First-principles data

Crystal & Symmetry & Case & Functional & Remark & Result \\
\hline
okayamalite (Ca₂SiB₂O₇) & - & p-type carriers & r2SCAN with spin–orbit coupling & The holes are so heavy that they may hop rather than move in bands, which the calculation assumes & Seebeck coefficient at 300 K (doping 1e+18 per cm³) 811 μV/K; Seebeck coefficient at 300 K (doping 1e+19 per cm³) 613 μV/K; Seebeck coefficient at 300 K (doping 1e+20 per cm³) 415 μV/K; Seebeck coefficient at 300 K (doping 1e+21 per cm³) 218 μV/K \\
RuGa₃ & #136 & - & r2SCAN & - & rms displacement along one axis at 298 K (Ru) 0.057 Å; rms displacement along one axis at 298 K (Ga) 0.092 Å \\